At the r²SCAN-D4//ωB97X-D3(BJ) level, gaseous VEt3(OH) (name: triethyl(hydroxo)vanadium) (remark: not checked against measurements) shows a VIE of 6.78 eV, an adiabatic IP of 6.47 eV, a vertical electron affinity of 0.56 eV, an adiabatic EA of 1.06 eV and a vertical detachment energy of the anion of 1.44 eV.
According to CCSD(T)//ωB97X-D3(BJ), gaseous Mg(NH2)(NHtBu) (name: amido(tert-butylamido)magnesium) (remark: not checked against measurements) has a VIE of 7.86 eV, an adiabatic IP of 7.59 eV, an adiabatic EA of 0.29 eV and a vertical detachment energy of the anion of 0.86 eV.
At the CCSD(T)//ωB97X-D3(BJ) level, gaseous As(NCO)3 (name: tris(isocyanato)arsine) (remark: not checked against measurements) shows a VIE of 10.63 eV, an adiabatic IP of 9.94 eV, an adiabatic EA of 1.64 eV and a vertical detachment energy of the anion of 3.93 eV.
At the r²SCAN-D4//ωB97X-D3(BJ) level, gaseous ScPhCl2 (name: dichloro(phenyl)scandium) (remark: not checked against measurements; an electronic state is unsure) shows a VIE of 9.21 eV.
At the CCSD(T)//ωB97X-D3(BJ) level, gaseous AsPhCl2 (name: dichloro(phenyl)arsine) (remark: not checked against measurements) shows a VIE of 9.64 eV, an adiabatic IP of 9.09 eV, a vertical electron affinity of 0.14 eV, an adiabatic EA of 1.54 eV and a vertical detachment energy of the anion of 3.51 eV.
According to B2GP-PLYP-D3(BJ)//ωB97X-D3(BJ), gaseous MnCp(CO)2(PH3) (name: dicarbonyl(cyclopentadienyl)(phosphine)manganese) (remark: not checked against measurements; the double hybrid and the other functionals disagree) has a VIE of 7.95 eV and an adiabatic IP of 7.93 eV.
According to PBE0-D3(BJ)//ωB97X-D3(BJ), gaseous WCl5(OtBu) (name: (tert-butoxo)pentachlorotungsten) (remark: not checked against measurements) has a VIE of 10.08 eV, a vertical electron affinity of 3.32 eV, an adiabatic EA of 3.55 eV and a vertical detachment energy of the anion of 3.72 eV.